DFT results

formula & case & functional & share of the assigned vibration in the band [%] \\
\hline
α-cristobalite SiO2(101) with 4.9 single silanols per nm² & band of the bend of OH bonded to Si (mixed with the Si-O stretch of OH bonded to Si; motion of the slab's own bonds; one mode per cell) at the reacting site before the step O-H* + Ru(EtCp)(dmpd) → O-Ru(EtCp)* + Hdmpd (dmpd = 2,4-dimethylpentadienyl), 1.6 nm² cell & r²SCAN+rVV10 & 61 \\